| crystal | functional | remark | p-type Schottky barrier height [eV] |
|---|---|---|---|
| AlIr/Al₂O₃ interface | r2SCAN with HSE06 band edges | a learned potential made the glass; doubtful | 4.20 |
| 1L Bi₂Se₃/CoSi₂ (110) interface | r2SCAN+rVV10 with HSE06 band edges | the sheet didn't stay whole; this method failed a lab check: a barrier's change between two contacts, against spectra | 1.41 |